First-principles data

crystal & space group & system & theory & remark & result \\
\hline
Si2N2O & Cmc21 & Fe on Si's site, charge 0, spin 2, about C1 symmetry, nucleus: N with 2 Si at 1.70 Å and 1 Fe at 1.88 Å, 1.88 Å from the atom with the most spin & r2SCAN on HSE06 geometries & - & C$_{Q}$(¹⁴N) -1.27 MHz; spin-up minus spin-down electron count in the atom's Voronoi cell 0.201 electrons \\
reaction SiF$_{3}$(OCH$_{2}$CF$_{3}$)(g) → SiF$_{3}$(g) + OCH$_{2}$CF$_{3}$(g) & - & - & B2GP-PLYP-D3(BJ)//ωB97X-D3(BJ) & not checked against measurements & ΔE$_{diss}$(0 K) 5.37 eV \\